Crystal	Symmetry	System	Functional	Result
CsLuHf2O6	Pmm2	-	DFT (r2SCAN)	formation energy per atom -3.39 eV per atom
ordered Ba2.5Sr0.5MgSi2O8	C2	-	DFT (r2SCAN)	volumetric mass density 5.01 g cm⁻³; energy above the lowest-energy combination of other phases 25 meV/atom; E_coh 6.04 eV per atom
ordered Cd0.4Zn0.6Se0.6S0.4	Cmc2_1	-	DFT (r2SCAN)	compression modulus 63 GPa
(110)-oriented inverse spinel copper(II) gallate surface	P4_122	slab: large	the study of adsorption in HSE06+D4 (starting from r²SCAN's structures)	NH3 adsorption energy (HSE06+D4) -1.36 eV